1. clean (100)-oriented tungsten surface, one impact of a neutral 25 eV He atom, incidence: normal, impact parameters: 1.19 Å (first-layer W) and 1.11 Å (W, 1.5 Å deep), slab temperature: 0 K, depth origin: topmost host atom, positive downward: r2SCAN molecular dynamics (remark: one trajectory, not a mean) E_kin,slab(t = 12.4 fs) 0.19 eV, E_kin,slab(t = 13.8 fs) 0.57 eV, E_kin,slab(t = 20.1 fs) 1.63 eV, E_kin,slab(t = 26.4 fs) 1.59 eV, E_kin,slab(t = 30.4 fs) 1.45 eV, E_kin,slab(t = 36.2 fs) 1.20 eV
2. bare Pt(111), one impact of a neutral 14.3 eV Xe atom, incident at 45° from the normal, on a line that passes 0.92 Å from Pt at the top and 1.05 Å from Pt at the top, slab at 0 K, depths below the host's highest atom, negative above it: r2SCAN molecular dynamics (remark: one trajectory, not a mean) E_kin,slab(t = 1.3 fs) 0.00 eV, E_kin,slab(t = 16.5 fs) 0.00 eV, E_kin,slab(t = 30.6 fs) 0.00 eV, E_kin,slab(t = 44.8 fs) 0.00 eV, E_kin,slab(t = 59 fs) 0.00 eV, E_kin,slab(t = 73.6 fs) 0.06 eV
3. clean (111)-oriented copper surface, one impact of a neutral 5 eV H atom, normally incident, aimed 0.71 Å from one top-layer Cu atom and 1.90 Å from another, substrate temperature 0 K, depths relative to the highest substrate atom, negative above it: r2SCAN molecular dynamics (remark: the total energy wasn't well conserved; one trajectory, not a mean; leaves out the loss to the electrons, which may be larger) E_kin,slab(t = 59.7 fs) 0.06 eV
4. (2×1)-reconstructed silicon (100) surface with one bromine atom bonded to each dimer atom, one impact of a neutral 15 eV Ar atom, incident along the normal, aimed at a point 0.1 Å from the middle of the widest gap between the top atoms, on a line that passes 1.90 Å from Si 1.2 Å below the top and 0.15 Å from Si 2.5 Å below the top, slab at 0 K, depths below the host's highest atom, negative above it: r2SCAN molecular dynamics (remark: the total energy wasn't well conserved; one trajectory, not a mean) E_kin,slab(t = 49 fs) 0.49 eV, E_kin,slab(t = 57.1 fs) 0.58 eV, E_kin,slab(t = 76.8 fs) 2.55 eV, E_kin,slab(t = 121.8 fs) 4.45 eV, E_kin,slab(t = 289.8 fs) 3.56 eV, E_kin,slab(t = 493.5 fs) 5.73 eV